Simulation summary

formula; symmetry; system; functional; result; experiment
corundum-type O₃V₂; R3̄c, No. 167; (101̄4) slab; DFT (r2SCAN); work function 4.4 eV; O3V2 (R-3c): work function 4.9 eV (photoemission spectroscopy)
monoclinic Ag₂OsPt₂Re; P2/m, No. 10; (001) slab, sites: 2; the study of adsorption in the RPA (on RPBE's orbitals and structures); energy of CO on one atom less that at its best other site, in the RPA -0.04 eV; -
Ir15Ga16; R-3m; (0001) surface; DFT (r2SCAN); work function 4.8 eV; -
CuAl2-type FeSn₂; -; -; DFT (r2SCAN); "largest atomic moment 2.51 μB; magnetisation 0.00 T; size of the spin polarisation at Fermi level 0.00 %; lead of parallel spins over the best other order -63 meV per magnetic atom"; ordered moment 1.64 μB (C16 (CuAl2 type), for Fe, 5 K)
orthorhombic NiPt₂Si₆; Immm, No. 71; -; DFT (r2SCAN); bulk modulus 164 GPa; -
tetragonal CsCuMoS₄; I4̄, No. 82; -; DFT (r2SCAN); magnetic moment 0.0 μB/atom; -
monoclinic Al₃HO₅; C2, No. 5; -; DFT (r2SCAN); "shear modulus 151 GPa; Young's modulus 366 GPa"; -
rhombohedral Al₂LiRh; R3̄m, No. 166; (0001) slab; DFT (r2SCAN); surface energy 0.9 J/m2; -